[DFT (r2SCAN)] Fe3Pt2Ni5 (P4/mmm), Al substituting for Ni (site 2 of 3), 10% Al: density of states N(E) averaged over approximately EF ± 0.4 eV = 0.806 states/eV per atom, spin polarization P close to the Fermi level = -55.36 %, M_tot per cell = 24.07 μB, largest atomic spin magnetic moment = 3.022 μB
[hybrid DFT (HSE06)] LaRhPd2Al4 (R-3m), neutral aluminum-on-rhodium antisite (Al_{Rh}), 32-atom cell: density of states N(E) averaged over approximately EF ± 0.4 eV = 0.364 states/eV per atom
[TM] ScTeS (Cmcm), chlorine on the tellurium site (Cl_{Te}), 1 in 12: density of states N(E) averaged over approximately EF ± 0.4 eV = 0.303 states/eV per atom
[DFT (r2SCAN)] ZrTa2SiC4 (P3m1), hafnium on the zirconium site (Hf_{Zr}), 1 in 4: density of states N(E) averaged over approximately EF ± 0.4 eV = 0.419 states/eV per atom
[TM] TiAlNb2C4 (P-1), neutral aluminum-on-niobium antisite (Al_{Nb}), 32-atom cell: density of states N(E) averaged over approximately EF ± 0.4 eV = 0.205 states/eV per atom
[optB86b-vdW] Ta2WMoS8 (P3m1), Cl substituting for S (site 6 of 8), 1 in 32 (remark: doubtful: the cells may differ in a second way, such as a distortion that only some of them made, so their differences needn't come from the stated change): density of states N(E) averaged over approximately EF ± 0.4 eV = 0.374 states/eV per atom
[hybrid DFT (HSE06)] Zr2Fe2In (P4/mbm): density of states N(E) averaged over approximately EF ± 0.4 eV = 0.553 states/eV per atom, spin polarization P close to the Fermi level = -5.20 %, largest atomic spin magnetic moment = 2.752 μB
[DFT (PBEsol)] In2PSb (P-1), As substituting for P (6-fold site), 1 in 9: density of states N(E) averaged over approximately EF ± 0.4 eV = 0.331 states/eV per atom
[DFT (r2SCAN)] Nb3C2 (R-3c), neutral H interstitial, 40-atom cell: density of states N(E) averaged over approximately EF ± 0.4 eV = 0.412 states/eV per atom
[DFT (r2SCAN)] SnGe6Si (R3m): density of states N(E) averaged over approximately EF ± 0.4 eV = 0.034 states/eV per atom
[DFT (PBEsol)] V2TiMoO8 (Immm): density of states N(E) averaged over approximately EF ± 0.4 eV = 0.543 states/eV per atom, spin polarization P close to the Fermi level = 50.80 %, GH = 109.1 GPa, Young's modulus (Voigt–Reuss–Hill average) = 284.1 GPa, largest atomic spin magnetic moment = 1.040 μB, ν (Hill average) = 0.302
[TASK] TaPt2S2Se4 (Cm), neutral S-on-Se antisite (site 3 of 4), 27-atom cell: density of states N(E) averaged over approximately EF ± 0.4 eV = 0.292 states/eV per atom
[DFT (PBEsol)] Ce2Si7 (Cmmm), tin on the silicon site (Sn_{Si}) (4-fold site), 1 in 28: density of states N(E) averaged over approximately EF ± 0.4 eV = 1.060 states/eV per atom
[r²SCAN+SOC] fluorite-type CoSi2 (Fm-3m), niobium on the silicon site (Nb_{Si}), 1 in 16: density of states N(E) averaged over approximately EF ± 0.4 eV = 0.367 states/eV per atom
[DFT (PBEsol)] HfZrTi3N5 (R3m): density of states N(E) averaged over approximately EF ± 0.4 eV = 0.375 states/eV per atom
[TM] CuO (I4/m): density of states N(E) averaged over approximately EF ± 0.4 eV = 0.544 states/eV per atom
[DFT (r2SCAN)] Pt3AgCu8 (Pmmm), zinc on the platinum site (Zn_{Pt}) (next to 12 Cu), 1 in 12: density of states N(E) averaged over approximately EF ± 0.4 eV = 0.351 states/eV per atom
[HSE06+D3(BJ)] Hf4TaSe5Te5 (P3m1) (remark: doubtful: the cell's symmetry or starting geometry may have kept it from a lower structure): density of states N(E) averaged over approximately EF ± 0.4 eV = 0.213 states/eV per atom
[rVV10] Hf3Te2 (I4/mmm), iridium on the hafnium site (Ir_{Hf}) (10-fold site), 1 in 15: density of states N(E) averaged over approximately EF ± 0.4 eV = 0.570 states/eV per atom
[rev-vdW-DF2] WPd12In3 (P4/mmm), neutral palladium vacancy (V_{Pd}) (site 5 of 5), 32-atom cell: density of states N(E) averaged over approximately EF ± 0.4 eV = 0.504 states/eV per atom
[optPBE-vdW] HfMoN2 (Pnma): density of states N(E) averaged over approximately EF ± 0.4 eV = 0.276 states/eV per atom
[DFT (r2SCAN)] Nb4Cr4CN3 (Amm2), oxygen on the nitrogen site (O_{N}) (site 2 of 2), 1 in 6: density of states N(E) averaged over approximately EF ± 0.4 eV = 0.362 states/eV per atom
[OFR2] Ti3InN (C2/m): density of states N(E) averaged over approximately EF ± 0.4 eV = 0.677 states/eV per atom
[HLE17] NbRh7 (Fm-3m), neutral interstitial carbon (C_{i}), 32-atom cell: density of states N(E) averaged over approximately EF ± 0.4 eV = 1.177 states/eV per atom